compound; space group; system; theory; remark; result
amorphous InGaZnO4 of low density (5.24 g/cm³); -; "O atom (bonded to 1 In and 2 Ga; 3.82 Å from the defect) at an O vacancy (charge +2; the missing O was bonded to 2 Ga and 1 Zn; nearest metals Zn at 1.7 Å, Ga at 2.6 Å, Ga at 2.8 Å, Ga at 3.6 Å and Ga at 3.7 Å)"; r²SCAN; "such values missed their lab check; a learned potential made the glass; includes a lasting rearrangement of the glass"; "¹⁷O quadrupole coupling C_Q (eQV_zz/h) 4.43 MHz; quadrupole asymmetry parameter η 0.18"
dissociative (e,2e) reaction of gas-phase FeO yielding Fe⁺ and atomic O; -; -; ωB97M-V//ωB97X-D3(BJ); "not checked against measurements; the double hybrid and the other functionals disagree; a ground state's spin is unsure"; thermochemical threshold at 0 K 11.88 eV
Zn–In pair (neutral atoms, isolated); -; spin-polarized (unrestricted), lowest state found; scalar-relativistic r2SCAN; -; "net unpaired electron count at an internuclear distance of 1.3 Å 3; net unpaired electron count at an internuclear distance of 1.4 Å 3; net unpaired electron count at an internuclear distance of 1.5 Å 3; net unpaired electron count at an internuclear distance of 1.6 Å 1; net unpaired electron count at an internuclear distance of 1.8 Å 1; net unpaired electron count at an internuclear distance of 2 Å 1"
mono-H-terminated Si(111), one H per top-layer Si; -; etch step (*Si)GeBr3 + Br(g) → *Si• + GeBr4(g) (Br• breaking the last Ge-Si back bond, from the Ge side), periodic surface cell, 1.15 nm² in area; rev-vdW-DF2//r2SCAN+rVV10; "r2SCAN+rVV10 missed its lab check on barriers; a barrierless path may exist; semilocal DFT tends to lower or remove radicals' barriers; the saddle covers only a later part of the step; the saddle covers only part of the step"; reverse activation barrier relative to the adsorbed products 0.51 eV
reaction O2* → 2 O* on Ir(111) precovered with 1.9 (MeCp) per nm²; -; slab area 1.61 × 10⁻¹⁴ cm² per cell; harmonic transition-state theory on r2SCAN+rVV10//rev-vdW-DF2; the same calculation in rev-vdW-DF2 missed its lab check on clean surfaces' barriers; "log10(k_f/s⁻¹) at 200 °C 11.3; log10(k_f/s⁻¹) at 300 °C 11.6; log10(k_f/s⁻¹) at 400 °C 11.9; log10 k_b (s⁻¹ per site, unit coverages) at 300 °C -10.1"
amorphous Si3N4 with 4.3 NH2 and 4.3 NH per nm²; -; "reaction N-H* + Hf(NMe2)4 → N-Hf(NMe2)3* + HNMe2 (Hf(NMe2)4 = tetrakis(dimethylamido)hafnium) at a full inhibitor layer of trichloro(propyl)silane (bound by Si(nPr)Cl3 + H* → SiC3H7Cl2* + HCl; 2.6 per nm²), 1.16 nm² cell"; r2SCAN+rVV10; "an unconfirmed saddle; one patch of a glass that a learned potential made; the slab has a lower form"; Bader charge of the reacting Hf atom at the transition state 2.40 e
single Zn adatom on monolayer MoS2; -; -; transition-state theory on r2SCAN+rVV10; "this method missed its lab check on barriers; only a scale, as the barrier is under 3 kT"; "single-path hopping rate in the most favourable direction at 25 °C 3.5e+11 s⁻¹; single-path hopping rate in the most favourable direction at 100 °C 4e+11 s⁻¹; single-path hopping rate in the most favourable direction at 250 °C 4.8e+11 s⁻¹; single-path hopping rate in the most favourable direction at 400 °C 5.2e+11 s⁻¹"
non-crystalline In-Zn oxide of metal composition In:Zn = 5:1; -; "In atom (with a share of the trapped electrons; neighbours O at 2.12, 2.16 and 2.19 Å; nearest metal Zn at 2.78 Å; 2.99 Å from the defect) at interstitial H (charge -1; as a hydroxyl; nearest metals Zn at 2.5 Å, In at 2.6 Å, In at 2.8 Å, In at 2.9 Å and In at 2.9 Å)"; HSE06 ΔSCF on r2SCAN geometries; "not checked against measurements; a learned potential made the glass; it may ionize in a larger cell; metals trap two of the electrons, and in HSE06 such forms are almost never as stable as charge +1; includes a lasting rearrangement of the glass; without the cell's charged background, about 0.2 eV higher per unit of positive charge"; In 3d core-level binding energy shift relative to the In average in the defect-free film -0.65 eV
GaN(10-10) with Ga-NH2 and N-H surface groups, one on each top Ga and N atom; -; reaction N-H* + GaMe3 → N-GaMe2* + CH4 (first ligand exchange), slab model with a 0.99 nm² lateral cell; ωB97M-V//r2SCAN+rVV10; "r2SCAN+rVV10 missed its lab check on barriers; a higher saddle may lie on the way"; "barrier height referenced to the adsorbed state 1.63 eV; TS energy vs. separated reactants 0.47 eV; E_a,rev (from adsorbed products) 1.98 eV; maximum uphill energy along the full pathway through desorption, from any state to any later one 1.63 eV"
interstitially incorporated Rh in amorphous NbN; -; geometry-optimized from the largest cavities, site average; PBEsol on r2SCAN geometries; "the same calculation in r2SCAN missed its lab check; a learned potential made the glass; the glass settled further at some sites; single hops understate the barrier to diffusion"; "lowest single-hop migration barrier 1.70 eV; saddle-point energy of the lowest-barrier hop relative to bulk Rh 1.79 eV"
ThCr2Si2-type SrPd2Sb2; I4/mmm; r2SCAN structure; HSE06 + Boltzmann transport with a constant mean free path; not checked against measurements; "[ρ(B) − ρ(0)]/ρ(0) (orbital, B ⊥ J, mean of three axes, Bλ = 100 T nm) 0.74 %; [ρ(B) − ρ(0)]/ρ(0) (orbital, B ⊥ J, mean of three axes, Bλ = 1000 T nm) 23 %; longitudinal orbital MR ratio [ρ(B) − ρ(0)]/ρ(0) at Bℓ = 100 T nm, three-axis mean 0.22 %; longitudinal orbital MR ratio [ρ(B) − ρ(0)]/ρ(0) at Bℓ = 1000 T nm, three-axis mean 8.3 %"
Si dangling bond (backed by one Ge, one O and one Si) with As in place of the Si near the interface of HfO2/SiO2 on Si0.75Ge0.25(001) strained to Si; -; 0.6 Å into Si0.75Ge0.25 from interface 1 (top (001) face of Si0.75Ge0.25, in contact with SiO2); HISS; "one site in one model; one charge is only metastable; the same calculation in HSE06 missed its lab check"; "ε(0/-1) − E_VBM, Si0.75Ge0.25 1.67 eV; ε(0/-2) − E_VBM, Si0.75Ge0.25 1.49 eV; ε(-1/-2) − E_VBM, Si0.75Ge0.25 1.31 eV"
single Na atom adsorbed on a suspended 2H-MoTe2 monolayer; -; -; r2SCAN+rVV10; not checked against measurements; binding energy of the free neutral atom to the sheet (positive if bound) 1.20 eV
(334)[1-10] symmetric tilt GB in C11b-structure WSi2; -; -; r2SCAN + Landauer transport; "this method missed its lab check on pure metals' clean boundaries; sensitive to the cell, as the crystal has few channels; may not be converged"; "resistance–area product (RA) 15.7 fΩ m²; mean probability of electron backscattering at the interface 69.1 %; specific Landauer conductance (per unit area) 0.04402 ×10¹⁵ S/m²"
layered hexagonal (held flat) AlN with Sc on 25% of the cation sites; -; clamped to the wurtzite phase's (0001) plane at +3% biaxial strain, one quasi-random Al36Sc12N48 cell; r2SCAN+rVV10; not checked against measurements; "cell length a 3.317 Å; c-axis length 4.334 Å"
gas-phase reaction TiH4 + H2S → TiH3(SH) + H2; -; -; CCSD(T)//PBE0-D3(BJ); not checked against measurements; heat of reaction at 298 K (ΔH, negative if exothermic) -146.0 kJ/mol
Er-doped wurtzite AlN with Er on 50% of cation sites; -; stress-free, single Al24Er24N48 special quasirandom structure, collective polarization reversal through the hexagonal-BN-like intermediate; PBEsol; not checked against measurements; "ferroelectric switching barrier 108.2 meV per formula unit; energy offset of the reversed-polarization state from the starting state, without dopant migration 6.9 meV per formula unit; P_s = ΔP/2 along the c axis 85.9 μC/cm²"
Ru; Fm-3m; interstitial H at the coherent twin boundary on (111); PBEsol on r2SCAN geometries; not checked against measurements; "defect–fault interaction energy at the energetically preferred fault site, negative if attractive 0.166 eV; segregation energy at the lowest-energy site near the fault (negative = bound) 0.015 eV"
m-ZrO2 (space group P21/c) with substitutional Gd at 12.5% and Ti at 6.25% of cation sites plus charge-compensating vacancies at 3.12% of O sites; -; zero external stress, random alloy modelled by one Zr26Gd4Ti2O62 SQS; r2SCAN+rVV10; -; "β angle 98.9 °; average volume per cation 35.45 Å^3"
single Ti atom on freestanding 1H-phase WSe2 monolayer with both Se atoms removed from each of two neighbouring columns; -; initial adsorption site, periodic layer of 77 atoms per supercell; r2SCAN+rVV10; -; "E_HOMO vs. vacuum level on the side with the atom -4.78 eV; LUMO energy relative to the vacuum level on the atom's side -4.27 eV"
single Sn atom on freestanding monolayer h-BN with a tetravacancy (one B and its three nearest neighbours missing); -; initial adsorption site, periodic layer of 68 atoms per supercell; HSE06+rVV10 on r2SCAN+rVV10 geometries; -; "E_HOMO vs. vacuum level on the side with the atom -4.03 eV; LUMO energy relative to the vacuum level on the atom's side -2.65 eV"
interstitial H at the interfaces of SiO2 with both polar surfaces of 4H-SiC; -; 2.4 Å into the 4H-SiC from interface 2, the C face, (000-1), of 4H-SiC against SiO2, bonded to 1 C + 1 Si at charge +1, bonded to 1 C at charge -1; r²SCAN; "one site in one model; the same calculation in HSE06 missed its lab check"; defect level (0/-1) above E_V of 4H-SiC 1.71 eV
Σ31 (651)[-111] symmetric tilt grain boundary in CsCl-type NiAl; -; -; RPBE; "not checked against measurements; a lower structure may exist; may depend on the cell's size"; W_sep 2.15 J/m^2
the reaction CH3C(O)CHCCH2* → CH3C(O)CHCCH* + H* on Mo(321); -; -; r2SCAN+rVV10//rev-vdW-DF2; the same calculation in rev-vdW-DF2 missed its lab check; "forward barrier E_a,fwd, referenced to the adsorbed reactant 0.38 eV; energy of the activated complex relative to the reactant in the gas phase -4.74 eV"